Computed values

formula, symmetry, system, method, remark, substitution energy [eV]
Y2BiO2, I4/mmm, "Zr substituting for Bi, 1 in 5", HSE, -, 2.41
Pt2AgGa, P4/mmm, "Si substituting for Ga, 1 in 8", SOGGA, doubtful: it includes the strain energy of another functional's geometry, -0.22
SnPt2SSe5, P3m1, "Te substituting for S, 1 in 4", HSE06+D3(BJ), -, 0.00
TiCu2Al, Fm-3m, "Cd substituting for Al, 1 in 8", r²SCAN, -, 0.97
Al8P3As2Sb3, "Cm, No. 8", "substitutional Si impurity at the As site (Si(As)) (site 1 of 2), 1 in 4", PET-OMAD-S (machine-learned potential), -, 1.62
RuAl2, "I4/mmm, No. 139", "substitutional Ag impurity at the Ru site (Ag(Ru)), 1 in 16", r²SCAN, -, 2.83
hcp Ag, P63/mmc, "Pd substituting for Ag, 1 in 36", AM05, doubtful: it includes the strain energy of another functional's geometry, -0.11
Heusler HfNi2Sn, -, "substitutional Sc impurity at the Hf site (Sc(Hf)), 1 in 8", r²SCAN+SOC, -, -0.35